Calculated properties

compound & space group & theory & net magnetic moment μ [μB per atom] \\
\hline
CuCrTeO$_6$ & P312 & r²SCAN+U & 0.11 \\
Cr$_7$TiO$_{12}$ & P1 & r²SCAN & 0.10 \\
Ba2SrTi2O7 & I4mm & r²SCAN+rVV10 & 0.00 \\
GaAl$_3$As$_4$ & I$\bar{4}$3m & r²SCAN & 0.00 \\
orthorhombic inverse perovskite Ca$_3$SiO & Pnma & HSE06 & 0.00 \\
UNi$_4$Zn & F$\bar{4}$3m & r²SCAN+rVV10 & 0.00 \\
PbSn$_3$ & P$\bar{4}$m2 & r²SCAN & 0.00 \\
As$_2$Te$_2$S & C2/m & r²SCAN+rVV10 & 0.00 \\
Ge$_5$Te$_6$ & R$\bar{3}$m & r²SCAN+D4 & 0.00 \\
Ti$_4$CO & R$\bar{3}$m & r²SCAN & 0.00 \\
Sr$_3$Au$_4$Al$_4$ & I$\bar{4}$3m & r²SCAN & 0.00 \\
α-hafnium oxyphosphate & - & r²SCAN+rVV10 & 0.00 \\